{"formula": "CIn2O", "sg": "P4/mmm", "case": "biaxial ε_∥ = +2%, (001) plane", "xc": "PBE+D4", "density of electronic states g(E) within roughly 0.2 eV on either side of the Fermi level [states/eV per atom]": 0.161, "mean Fermi velocity ⟨v_F⟩ [10⁵ m/s]": 7.357}